Relaxed structures from a DFT study of the aqueous equilibrium [TiO(H2O)5]²⁺ + C2H6O2 ⇌ [TiO(C2H6O2)(H2O)3]²⁺ + 2 H2O; ligand, in any protonation state: ethylene glycol

They can include metastable forms and fragments. Learned potentials proposed many of the starting structures.

A dissolved species (2 C, 14 H, 7 O and 1 Ti atoms, charge +2, singlet), relaxed in B3LYP-D4 in a continuum of water:
24
pbc="F F F"
Ti -0.903 0.204 -0.578
O 1.527 -1.049 1.599
C 1.063 -0.11 2.586
C 0.602 1.161 1.898
O -0.433 0.902 0.964
H 0.237 -0.558 3.162
H 1.881 0.149 3.277
H 0.221 1.862 2.656
H 1.44 1.636 1.361
O -0.664 -1.687 0.224
O -2.688 0.318 -0.57
O -1.054 -0.895 -2.404
O -0.724 1.938 -1.718
O 1.205 0.082 -1.014
H 2.104 -1.707 2.019
H -0.672 -2.453 -0.375
H 0.163 -1.734 0.781
H -3.319 0.077 -1.27
H -0.287 -1.183 -2.926
H -1.758 -0.668 -3.034
H -1.367 2.106 -2.429
H 0.151 2.198 -2.055
H 1.563 -0.236 -1.858
H 1.714 -0.352 -0.297

A dissolved species (2 C, 14 H, 7 O and 1 Ti atoms, charge +2, singlet), relaxed in B3LYP-D4 in a continuum of water:
24
pbc="F F F"
Ti 0.813 0.896 -0.812
O -0.71 -0.876 1.949
C -2.011 -0.912 1.338
C -2.161 0.235 0.365
O -1.185 0.181 -0.706
H -2.145 -1.877 0.82
H -2.794 -0.812 2.106
H -2.015 1.205 0.856
H -3.164 0.207 -0.084
O 0.841 -0.073 -2.638
O 0.625 2.409 -1.345
O 0.657 1.245 1.209
O 2.871 0.932 -0.726
O 1.187 -1.371 -0.06
H -0.715 -1.381 2.777
H -1.368 -0.572 -1.294
H 0.758 -1.039 -2.71
H 0.472 0.324 -3.445
H 0.196 0.534 1.737
H 0.352 2.111 1.525
H 3.418 0.136 -0.618
H 3.396 1.599 -1.2
H 0.609 -1.472 0.728
H 2.076 -1.629 0.229

A dissolved species (2 C, 12 H, 6 O and 1 Ti atoms, charge +2, singlet), relaxed in B3LYP-D4 in a continuum of water:
21
pbc="F F F"
Ti 0.78 0.508 0.663
O 1.056 -1.19 -0.498
C 0.139 -1.538 -1.572
C -1.249 -1.251 -1.055
O -1.201 0.08 -0.506
H 0.384 -0.919 -2.448
H 0.26 -2.601 -1.813
H -1.532 -1.963 -0.264
H -1.976 -1.305 -1.878
O 2.232 0.6 1.366
O 1.182 1.645 -1.025
O -0.18 2.166 1.452
O -0.131 -0.663 2.113
H 1.965 -1.482 -0.689
H -2.046 0.305 -0.085
H 0.454 1.964 -1.587
H 1.875 2.326 -1.023
H -1.14 2.275 1.333
H 0.036 2.479 2.348
H 0.191 -0.664 3.031
H -1.097 -0.772 2.137

A dissolved species (2 C, 12 H, 6 O and 1 Ti atoms, charge +2, singlet), relaxed in B3LYP-D4 in a continuum of water:
21
pbc="F F F"
Ti -0.092 0.878 0.184
O 0.04 -1.165 -0.52
C 0.374 -2.092 0.542
C -0.334 -1.512 1.754
O -0.201 -0.094 1.675
H 1.466 -2.101 0.674
H 0.015 -3.1 0.292
H 0.11 -1.873 2.693
H -1.41 -1.755 1.747
O 1.972 0.896 0.031
O -2.125 0.772 -0.2
O -0.016 1.245 -1.897
O -0.134 2.558 0.75
H -2.492 -0.044 -0.586
H -0.717 0.891 -2.472
H 2.427 1.704 -0.263
H -2.573 1.521 -0.63
H 2.442 0.137 -0.356
H -0.026 3.422 0.318
H 0.45 -1.407 -1.366
H 0.824 1.12 -2.37

A dissolved species with 12 outer waters (2 C, 36 H, 18 O and 1 Ti atoms, charge +2, singlet), relaxed in B3LYP-D4 in a continuum of water:
57
pbc="F F F"
Ti 1.508 0.338 -0.139
O 1.606 -0.979 -1.686
C 0.601 -1.083 -2.711
C -0.767 -1.071 -2.067
O -0.829 0.092 -1.228
H 0.722 -0.224 -3.388
H 0.762 -2.012 -3.276
H -0.913 -1.971 -1.45
H -1.551 -1.035 -2.841
O 3.018 0.201 0.453
O 1.724 1.85 -1.498
O 0.653 1.762 1.053
O 0.623 -1.062 1.107
H 2.129 -1.877 -1.564
H -1.423 -0.096 -0.456
H 0.895 2.221 -1.904
H 2.33 2.614 -1.256
H 0.108 2.522 0.704
H 0.435 1.635 2.02
H 0.962 -1.063 2.059
H -0.38 -0.992 1.161
O -3.577 -2.926 0.999
H -3.088 -3.738 1.203
H -3.974 -3.093 0.129
O 2.784 -3.165 -1.353
H 2.175 -3.564 -0.683
H 2.701 -3.721 -2.166
O 2.603 -4.677 -3.646
H 1.842 -5.28 -3.631
H 2.454 -4.122 -4.429
O 3.371 3.783 -0.815
H 3.205 4.625 -1.269
H 3.274 3.989 0.129
O -3.19 3.383 1.55
H -2.393 3.542 0.989
H -3.925 3.293 0.925
O -0.859 3.731 0.114
H -0.461 4.615 0.141
H -0.903 3.478 -0.841
O -0.732 2.542 -2.305
H -0.981 1.621 -2.042
H -1.064 2.69 -3.204
O -0.05 1.408 3.587
H 0.097 2.159 4.182
H -1.034 1.324 3.479
O -2.65 1.135 2.931
H -2.918 1.965 2.449
H -3.343 0.964 3.587
O -1.978 -0.709 1.04
H -2.305 -0.091 1.738
H -2.568 -1.501 1.034
O 1.418 -0.891 3.589
H 0.888 -0.08 3.782
H 1.063 -1.58 4.171
O 0.973 -3.826 0.582
H 0.15 -4.177 0.208
H 0.786 -2.878 0.756

A dissolved species with 12 outer waters (2 C, 36 H, 18 O and 1 Ti atoms, charge +2, singlet), relaxed in B3LYP-D4 in a continuum of water:
57
pbc="F F F"
Ti 0.659 -0.245 -0.211
O 1.213 -1.569 -1.676
C 0.322 -1.906 -2.758
C -1.067 -1.958 -2.165
O -1.185 -0.785 -1.354
H 0.396 -1.126 -3.532
H 0.613 -2.876 -3.184
H -1.197 -2.857 -1.541
H -1.827 -1.958 -2.962
O 2.162 -0.053 0.463
O 0.757 1.298 -1.552
O -0.48 0.923 0.955
O 0.128 -1.813 1.039
H 2.197 -1.719 -1.922
H -2.104 -0.695 -0.953
H -0.092 1.617 -1.959
H 1.275 2.114 -1.267
H -1.29 1.448 0.661
H -0.162 1.192 1.873
H 0.614 -1.754 1.9
H -0.839 -1.962 1.254
O -3.091 -4.551 0.392
H -2.634 -5.335 0.735
H -4.034 -4.779 0.437
O 1.664 -1.162 3.159
H 2.354 -0.864 2.539
H 2.11 -1.754 3.785
O 2.039 3.426 -0.702
H 2.385 3.152 0.182
H 2.821 3.66 -1.224
O -2.429 -2.228 1.621
H -2.606 -2.278 2.573
H -2.698 -3.106 1.245
O -3.393 4.504 1.169
H -4.285 4.462 1.548
H -2.826 4.769 1.911
O -1.576 2.228 -2.547
H -2.032 1.601 -3.132
H -1.508 3.051 -3.058
O 2.754 2.323 1.721
H 2.695 1.424 1.32
H 3.659 2.405 2.058
O 0.583 1.477 3.285
H 0.898 0.57 3.481
H 1.381 1.919 2.918
O 4.71 -0.93 0.02
H 3.834 -0.544 0.262
H 5.298 -0.17 -0.103
O -2.589 2.138 0.046
H -2.334 2.319 -0.886
H -2.882 2.994 0.443
O 3.67 -1.99 -2.246
H 4.167 -1.601 -1.478
H 3.948 -1.479 -3.022
O -3.514 -0.462 -0.198
H -3.363 0.481 0.037
H -3.271 -0.985 0.599

A dissolved species with 12 outer waters (2 C, 38 H, 19 O and 1 Ti atoms, charge +2, singlet), relaxed in B3LYP-D4 in a continuum of water:
60
pbc="F F F"
Ti -0.582 0.047 1.76
O 2.827 -0.657 2.088
C 2.797 -0.033 3.376
C 1.794 1.111 3.379
O 0.495 0.667 3.037
H 2.517 -0.781 4.136
H 3.789 0.371 3.629
H 1.761 1.557 4.387
H 2.104 1.89 2.662
O 0.398 -1.802 1.809
O -2.037 -0.433 2.673
O -1.358 -0.703 -0.028
O -1.404 1.814 1.163
O 1.095 0.601 0.403
H 3.752 -0.822 1.773
H 0.221 -2.432 1.059
H 1.377 -1.665 1.874
H -2.939 -0.556 2.25
H -1.044 -1.583 -0.343
H -1.548 -0.132 -0.824
H -2.283 1.78 0.664
H -0.81 2.467 0.705
H 1.081 0.267 -0.535
H 1.918 0.248 0.816
O 0.106 2.378 -2.689
H 0.269 2.863 -1.847
H 0.181 3.03 -3.402
O -5.318 3.668 -0.476
H -4.987 4.376 -1.051
H -6.173 3.421 -0.863
O 0.499 3.211 -0.105
H 1.043 2.426 0.136
H 0.947 3.987 0.264
O -1.994 0.641 -2.254
H -1.301 1.311 -2.462
H -1.754 -0.148 -2.783
O 1.273 -0.096 -2.2
H 1.012 0.794 -2.524
H 0.588 -0.706 -2.555
O -3.63 1.546 -0.184
H -4.229 2.317 -0.344
H -3.273 1.265 -1.053
O 3.096 -1.814 -0.982
H 2.624 -1.116 -1.489
H 2.61 -1.847 -0.142
O -0.359 -3.184 -0.393
H -0.957 -3.929 -0.225
H 0.382 -3.54 -0.958
O 5.162 -1.143 0.817
H 4.641 -1.313 0.002
H 5.677 -0.343 0.628
O 1.72 -4.044 -1.869
H 1.55 -3.99 -2.822
H 2.321 -3.286 -1.67
O -4.412 -0.503 1.476
H -4.587 -1.306 0.961
H -4.225 0.2 0.807
O -0.79 -1.73 -3.156
H -0.726 -2.182 -4.011
H -0.905 -2.435 -2.496

A dissolved species with 12 outer waters (2 C, 38 H, 19 O and 1 Ti atoms, charge +2, singlet), relaxed in B3LYP-D4 in a continuum of water:
60
pbc="F F F"
Ti 0.091 0.52 0.682
O 2.134 -1.434 2.776
C 1.905 -0.452 3.792
C 1.818 0.936 3.179
O 0.757 1.032 2.249
H 0.971 -0.685 4.33
H 2.736 -0.454 4.516
H 1.648 1.669 3.984
H 2.762 1.189 2.671
O -0.278 -1.38 1.457
O -1.666 0.918 0.763
O -0.185 -0.325 -1.181
O 0.691 2.172 -0.306
O 2.108 -0.322 0.34
H 2.639 -2.202 3.147
H -0.814 -2.037 0.929
H 0.479 -1.8 1.919
H -2.341 0.395 0.234
H 0.525 -0.849 -1.629
H -0.806 0.079 -1.859
H 0.07 2.641 -0.935
H 1.34 2.824 0.11
H 2.185 -0.949 -0.421
H 2.35 -0.833 1.156
O -2.767 3.418 0.323
H -2.38 2.564 0.624
H -2.507 4.066 0.996
O 1.845 -1.916 -1.829
H 1.321 -2.761 -1.762
H 2.344 -1.95 -2.658
O -1.889 -2.806 -0.092
H -2.453 -2.052 -0.404
H -2.495 -3.434 0.331
O -3.273 -0.54 -0.781
H -4.254 -0.449 -0.711
H -2.998 -0.104 -1.618
O -1.927 0.803 -2.778
H -1.856 0.663 -3.753
H -1.728 1.751 -2.603
O -1.159 3.284 -1.841
H -0.995 4.102 -2.335
H -1.8 3.509 -1.116
O 0.157 -3.988 -1.567
H 0.457 -4.731 -1.022
H -0.598 -3.594 -1.069
O 2.516 3.657 0.81
H 2.769 4.444 0.305
H 3.243 2.998 0.66
O 3.523 -3.499 3.825
H 4.433 -3.542 3.489
H 3.14 -4.363 3.605
O 4.207 1.568 0.39
H 4.646 1.581 -0.474
H 3.501 0.889 0.307
O -5.991 -0.341 -0.49
H -6.29 0.567 -0.322
H -6.487 -0.616 -1.278
O -1.724 0.389 -5.484
H -1.091 -0.314 -5.702
H -2.559 0.094 -5.881
